LaScW2C3 (Cm)
functional: r2SCAN
nearest-neighbour bond length d(W–C): 2.03 Å
nearest-neighbour bond length d(Sc–C): 2.30 Å
nearest-neighbour bond length d(La–C): 2.60 Å

IrNi₄ (No. 87)
functional: r2SCAN
bulk modulus: 239 GPa

RuCoSr₃O₆ (No. 15)
functional: r2SCAN+U
net magnetic moment μ: 0.00 Bohr magnetons per atom

TaTlO₄ (No. 13)
functional: r2SCAN
hole eff. mass (5° from [101]): 1.1 m0
hole eff. mass (2° from [101̄]): 1.9 m0
hole effective mass along the b axis: 3.3 m0

Pt₂Sr₃P₄ (No. 12)
functional: r2SCAN
enthalpy of formation: -1.15 eV/atom

Ni₂Mn₃Y (No. 65)
functional: r2SCAN
remark: metallic, and in good metals electrons carry most of the heat
B/G ratio: 1.77
longitudinal sound velocity: 5.10 km/s
shear wave velocity: 2.89 km/s
Debye sound velocity vD: 3.22 km/s
Debye characteristic temperature: 383 K
minimum phonon thermal conductivity: 0.97 W m-1 K-1

Cu₂Pd₃Y₂ (No. 12)
functional: r2SCAN
ωp: 3.85 eV
Fermi velocity vF (rms): 4.93 ×10⁵ m/s
ρ0 × λ: 17.5 ×10⁻¹⁶ Ω m²
minimum plasma frequency: 3.24 eV
largest principal plasma frequency: 4.36 eV
ρλ along the most favorable axis: 14.0 ×10⁻¹⁶ Ω m²

InY₅Te₄ (No. 87)
functional: r2SCAN+rVV10
principal component of the electric field gradient at the indium site: 3.60 ×10²¹ V/m²
(Vxx − Vyy)/Vzz at the In site: 0.00
absolute value of the nuclear quadrupole coupling constant of indium: 67.3 MHz
highest ν_NQR(In): 11.2 MHz
principal component of the electric field gradient at the tellurium site: 3.15 ×10²¹ V/m²
(Vxx − Vyy)/Vzz at the Te site: 0.40

VAgBaTe₃ (No. 11)
functional: r2SCAN+rVV10
mean atomic volume: 28.9 Å^3/atom

Y₄GeSbSe₂ (No. 10)
functional: r2SCAN+rVV10
computed band gap Eg: 0.00 eV

Ti₄AcS₈ (No. 166)
functional: r2SCAN
computed band gap Eg: 0.00 eV

OsMg₂EuH₈ (No. 164)
functional: r2SCAN shifted to the HSE06 gap
real part of the refractive index at 589 nm with the electric field perpendicular to c: 2.23
c-axis refractive index at 589 nm: 2.18

double perovskite TmSr₂SbO₆
functional: r2SCAN
remark: 4f levels left out
convex hull distance ΔE_hull: 0.0 meV atom⁻¹
mass density: 6.78 g/cc
ΔEf with SOC: -2.983 eV/atom
measured: TmSr2SbO6 (tetragonal): density = 6.86 g/cm³

Ba3U2VS9 (P-3m1)
functional: r2SCAN+rVV10 shifted to the HSE06 gap
real part of the refractive index at 589 nm with the electric field perpendicular to c: 2.60
c-axis refractive index at 589 nm: 2.17

CdAg₂GeTe₄ (No. 82)
functional: HSE06
computed band gap Eg: 0.82 eV

C₃₂H₃₂N₂O₂ (No. 2)
functional: r2SCAN+rVV10
second-order elastic constant C24: -10.1 GPa
second-order elastic constant C25: -4.1 GPa
second-order elastic constant C26: 24.9 GPa
second-order elastic constant C34: 1.5 GPa
second-order elastic constant C35: 1.4 GPa
second-order elastic constant C36: 6.8 GPa

CaKSbI₆ (No. 149)
functional: r2SCAN+rVV10
splitting of the top two valence bands: 0.22 eV

SnRuNiSc (No. 216)
functional: r2SCAN
imaginary dielectric function ε2 (interband only) at 3 eV: 9.8
imaginary dielectric function ε2 (interband only) at 5 eV: 9.9

La6Pt5 (C2/m)
functional: r2SCAN
electronic density of states N(EF) with SO coupling: 0.74 per eV per atom
cohesive energy with SOC: 5.56 eV/atom

TlTeF5 (Pnma)
functional: r2SCAN+rVV10
principal component of the electric field gradient at the thallium site: 1.14 ×10²¹ V/m²
(Vxx − Vyy)/Vzz at the Tl site: 0.16
principal component of the electric field gradient at the tellurium site: -36.6 ×10²¹ V/m²
(Vxx − Vyy)/Vzz at the Te site: 0.02

NiSr₃ (No. 63)
functional: r2SCAN+rVV10
unscreened free-carrier plasma energy ħω_p: 2.05 eV
minimum Drude plasma frequency over polarization directions: 1.66 eV
lowest plasmon excitation energy: 5.78 eV
−ε′/ε″ (633 nm): 0.71
solar absorptance of an opaque sample: 38 %
luminous transmittance T_lum for a 10 nm thin film: 42 %

Sc3PdSe (Cmcm)
functional: r2SCAN
reflectivity for light of wavelength 450 nm: 33 %
reflectivity for light of wavelength 550 nm: 34 %
reflectivity for light of wavelength 633 nm: 44 %
reflectivity for light of wavelength 650 nm: 47 %

SnFeSr₂O₆ (No. 123)
functional: r2SCAN+U
enthalpy of formation: -2.34 eV/atom

ScCuTe₂ (No. 160)
functional: r2SCAN+rVV10
n(Cu 3d) per atom summed over filled states: 9.8
band center ε_3d − E_VBM of occupied Cu states: -2.95 eV
n(Sc 3d) per atom summed over filled states: 1.7
band center ε_3d − E_VBM of occupied Sc states: -2.87 eV
n(Te 5s) per atom summed over filled states: 1.8
band center ε_5s − E_VBM of occupied Te states: -11.75 eV

PtRuMg₄Ge₂ (No. 187)
functional: r2SCAN
imaginary dielectric function ε2 (interband only) at 3 eV: 11
imaginary dielectric function ε2 (interband only) at 5 eV: 9.1

Gd2Ge2O7 (P-1)
functional: r2SCAN
G-modulus: 43.5 GPa
Young's modulus E: 116 GPa
Poisson's ratio (μ): 0.34
mass density: 6.56 g/cc
bulk modulus (K): 116 GPa
universal elastic anisotropy (AU): 1.3
measured: Gd2Ge2O7 (phase not stated): density = 6.7 g/cm³

Al₄Ga₂PdCa (No. 123)
functional: r2SCAN
bulk modulus: 86 GPa

Cs4HoY3Se8 (R-3m)
functional: r2SCAN+rVV10
effective mass of electrons in the (001) plane: 0.45 m0
electron effective mass along c: 0.57 m0

Mn₂MgB₆ (No. 71)
functional: r2SCAN
⟨V_Bader⟩(Mg): 5.8 Å³
⟨V_Bader⟩(Mn): 9.1 Å³
⟨V_Bader⟩(B): 9.3 Å³

C13H16O4 (P-1)
functional: r2SCAN+rVV10 shifted to the HSE06 gap
direct-transition absorption onset at α = 1 × 10⁴ cm⁻¹: 3.73 eV
computed blueshift of the absorption onset from the bandgap: 0.02 eV
direct-transition absorption onset at α = 10 × 10⁴ cm⁻¹: 3.77 eV
direct optical absorption coefficient α at λ = 589 nm: 0.00 per μm
limiting efficiency of a 0.5-micrometre-thick solar cell based on the direct absorption spectrum: 0.5 %

YZrRu4 (F-43m)
functional: r2SCAN
imaginary dielectric function ε2 (interband only) at 0.5 eV: 129
imaginary dielectric function ε2 (interband only) at 0.75 eV: 62
imaginary dielectric function ε2 (interband only) at 1 eV: 62
imaginary dielectric function ε2 (interband only) at 1.25 eV: 62
imaginary dielectric function ε2 (interband only) at 1.5 eV: 58
imaginary dielectric function ε2 (interband only) at 2 eV: 53

Li2TiCl6 (R-3)
functional: r2SCAN+rVV10
splitting of the top two valence bands: 0.07 eV